With r²SCAN+rVV10, we obtain for a gain peak (mostly the bend of OH bonded to Hf and Si) in the infrared difference spectrum (after less before, reacting groups only, field normal to the surface, 20 cm-1 line width) of the step O-HfCl3* + HCOOH → O-HfCl2(O2CH)* + HCl (earlier: HfCl4 binds at O-H and loses Cl as HCl) on α-cristobalite SiO2(101) slab bearing 4.9 single silanols (≡Si-OH) per square nanometer of surface (1.6 nm² cell) (remark: such values missed their lab check in r2SCAN+rVV10; the product may have lower forms) an ω_harm of 1117 cm-1.